First-principles data

An O–Ti defect pair (O(i)–Ti(Zr)) in monoclinic ZrO2 (P2_1/c) (charge -1, spin 1/2, about C1 symmetry, nucleus: Zr with 8 O at 2.07 to 2.35 Å, 2.13 Å from the atom with the most spin) was studied in HSE (remark: this charge is never the stable one), where its quadrupole coupling eQVzz/h of ⁹¹Zr equals 25.5 MHz, its field-gradient asymmetry η equals 0.05, its net spin on the atom (in its Voronoi cell) equals -0.018 electrons, its net s spin on the atom (in its PAW sphere) equals -0.004 electrons, its net p spin on the atom (in its PAW sphere) equals -0.001 electrons and its net d spin on the atom (in its PAW sphere) equals -0.014 electrons.
Within PBEsol on HSE06 geometries, a vacancy–Y defect pair (V(O)–Y(Zr)) in HfZrO4 (Pc) (polar orthorhombic phase, Hf and Zr in alternate (001) planes, charge 0, spin 1/2, on the O site with 1 Hf and 2 Zr at a mean 2.11 Å, about C1 symmetry, nucleus: Zr with 6 O at 2.01 to 2.25 Å, 3.59 Å from the atom with the most spin) is found to have a quadrupole coupling eQVzz/h of ⁹¹Zr of -35.3 MHz and a net spin on the atom (in its Voronoi cell) of 0.177 electrons.